Computed values

crystal	symmetry	system	method	remark	result	experimental value
trigonal Cd1 Hg3 Te8 Zn4	P3m1, #156	-	TASK	-	calculated min. direct gap 0.749 eV	-
triclinic Ag1 Cl1 F5 Sn1 Tl1	P1, #1	-	HSE06	-	calculated energy band gap 4.6 eV	-
15R-carborundum	-	+1.6% biaxial strain in the (11-20) plane	r2SCAN	-	calculated min. direct gap 3.571 eV	unstrained SiC (cubic, F-43m): smallest direct gap = 6.0 eV (300 K)
GeInSbSe	P3m1	-	HSE06+D3(BJ)	-	electron band mass 0.08 m0	-
Nb2VMn3	P4/mmm	+3% biaxial strain in the (110) plane, other dimensions held	HSE06	-	calculated energy band gap 0.0 eV	-
monoclinic Lu1 O4 Sr1	Cm, #8	-	r2SCAN	-	bulk modulus 92 GPa	-
BaMgIn2Ge	Imm2	-	PBEsol	-	calculated energy band gap 0.0 eV	-
tetragonal ordered In0.75Ga0.25N	P-4m2, #115	-	rev-vdW-DF2	-	calculated energy band gap 0.0 eV	-
monoclinic Hf2 S2 Se4 Zr1	C2/m, #12	-2% biaxial strain in the (001) plane	r2SCAN+D3(BJ)	-	atomic volume 24 Å3/atom	-
trigonal Pt2 S2 Te4 Zr1	P3m1, #156	+0.75% biaxial strain in the (0001) plane	optB88-vdW	-	atomic volume 26 Å3/atom	-
cubic K1 P1 Rb2	Fm-3m, #225	-	r2SCAN	-	atomic volume 35 Å3/atom	-
hexagonal Cu2 In1 Pd3	P-6m2, #187	-	PET-OMat-S (machine-learned potential)	-	lowest optical-branch frequency at the BZ center (negative for an imaginary mode) 49.62 1/cm	-
tetragonal Hf3 Mo1 Ru2	P4/mmm, #123	-	r2SCAN	-	atomic volume 17 Å3/atom	-
beta-Al2TiO5	Cmcm	+1% uniaxial strain along [001]	vdW-DF3-opt2	-	atomic volume 10 Å3/atom	-
orthorhombic Be1 Se1 Te4 Zn4	Imm2, #44	+1.5% biaxial strain in the (100) plane, other dimensions held	r2SCAN	without LO-TO splitting	top zone-centre optical mode 451 1/cm	-
monoclinic Br3 Hg1 Li1	C2/m, #12	-0.5% biaxial strain in the (001) plane	PBEsol+D3(BJ)	-	strain energy 0.114 meV atom⁻¹; average in-plane stress (tensile positive) -0.150 GPa	-
cubic ordered HfGe0.25Sn0.75	P-43m, #215	-	r2SCAN+rVV10	-	atomic volume 33 Å3/atom	-
Ag3In2I5	C2/m	-	PET-MAD-S 1.6 (machine-learned potential)	-	bulk modulus 21 GPa	-
hexagonal Ge1 In1 Sb1	P63mc, #186	-	HSE06	without LO-TO splitting	top zone-centre optical mode 181 1/cm	-
trigonal B1 In3 P3 Sb1	P3m1, #156	-	PBEsol	-	E_f 0.2 eV atom⁻¹	-
rhombohedral As1 Ge1 K1	R3m, #160	-	PBEsol	-	E_f -0.3 eV atom⁻¹	-
γ-trigermanium tetranitride	Fd-3m, #227	+1.5% uniaxial strain along [111]	HSE06	-	calculated energy band gap 3.3 eV	-
trigonal C4 Ge1 Mo1 W2	P3m1, #156	+1% biaxial strain in the (11-20) plane, other dimensions held	PBEsol	without LO-TO splitting	top zone-centre optical mode 711 1/cm	-
orthorhombic ordered Mg0.5Hg0.5S	Pmc21, #26	-	mBJ	-	direction-averaged hole mass m_h (harmonic mean) 0.789 m0	-
monoclinic Cd3 F1 I2 P1	Pm, #6	-	optB88-vdW	doubtful	direction-averaged hole mass m_h (harmonic mean) 0.295 m0	-
trigonal Na6 O1 Te2	P-3m1, #164	-	PBEsol	-	total (electronic + ionic) dielectric constant 13	-
orthorhombic C6 Ge1 Si5	Pmm2, #25	-	r2SCAN	-	bulk modulus 221 GPa	-
orthorhombic ordered Zn0.25Hg0.75Te	Amm2, #38	-	N12	without LO-TO splitting	top zone-centre optical mode 153 1/cm	-
tetragonal Al1 Au1 Ni2	P4/mmm, #123	-	SevenNet-0 (machine-learned potential)	-	lowest optical-branch frequency at the BZ center (negative for an imaginary mode) 91.92 1/cm	-
Ag7TaO6	R3	-	OFR2	-	E_f -0.7 eV atom⁻¹	-
monoclinic C3 Ca2	C2/m, #12	-	PBEsol	without LO-TO splitting	top zone-centre optical mode 1669 1/cm	-
orthorhombic Ga2 Ta3 Zr1	Fmm2, #42	-	HISS	-	calculated energy band gap 0.0 eV	-